Calculated properties

According to r²SCAN, CoCu$_{4}$Ag$_{4}$ (I4/mmm, #139) (remark: not the ground state) has a net magnetic moment μ of 0.22 Bohr magnetons per atom.
According to r²SCAN, Nb$_{2}$CoAl$_{4}$ (Cm, #8) (AFM, alternating (001) planes) has a net magnetic moment μ of 0.00 Bohr magnetons per atom.